Computed values

Calculations on S_As-O_As in GaAs (gallium(III) arsenide) (charge +1, spin 1/2, about Cs symmetry, nucleus: As with 4 Ga at 2.44 to 2.48 Å, 2.48 Å from the atom with the most spin, mean of 2 alike) with HSE (remark: this charge is never the stable one; the isotropic part lacks core polarization; in a test radical the isotropic part was over 25% off the all-electron value) yield a ⁷⁵As isotropic hyperfine coupling constant a_iso of 120 MHz and an axial hyperfine interaction parameter b for ⁷⁵As (where A∥ = a + 2b) of 28.9 MHz.